Simulation summary

| Crystal | Symmetry | System | Method | Remark | Result |
|---|---|---|---|---|---|
| wurtzite ZnO | P6_3mc | substitutional F on the O site complexed with substitutional Sn on the Zn site, charge +1, atom: Sn with 3 O at 2.09 to 2.10 Å, part of the defect | r2SCAN ΔSCF | such values missed their lab check, which had only other elements | core-level Sn 3d binding-energy shift (relative to Sn on Zn's site at charge +2) -1.67 eV; initial-state part of the Sn 3d shift (relative to Sn on Zn's site at charge +2) -1.49 eV; final-state (screening) part of the Sn 3d shift (relative to Sn on Zn's site at charge +2) -0.18 eV |
| rutile SnO2 | - | substitutional Si on the Sn site, charge 0, atom: Sn with 6 O at 2.04 to 2.11 Å, 3.1 Å from the defect | r2SCAN ΔSCF | such values missed their lab check, which had only other elements | core-level Sn 3d binding-energy shift (relative to the perfect crystal) 0.14 eV; initial-state part of the Sn 3d shift (relative to the perfect crystal) 0.16 eV; final-state (screening) part of the Sn 3d shift (relative to the perfect crystal) -0.02 eV |
| diamond cubic Si | Fd-3m | Sn on Si's site next to Zn on Si's site, charge -2, atom: Sn with 1 Zn at 2.52 Å and 3 Si at 2.54 Å, part of the defect | r2SCAN ΔSCF | such values missed their lab check, which had only other elements; one k-point can split like atoms by about 0.3 eV | core-level Sn 3d binding-energy shift (relative to Sn on Si's site at charge 0) -1.19 eV; initial-state part of the Sn 3d shift (relative to Sn on Si's site at charge 0) -1.14 eV; final-state (screening) part of the Sn 3d shift (relative to Sn on Si's site at charge 0) -0.05 eV |